Simulation summary

With hybrid DFT (HSE06), we obtain for orthorhombic Al₂Ba₃P₄ (space group Pnma) a calculated minimum direct energy gap of 2.00 eV and a calculated Eg^SOC of 2.00 eV.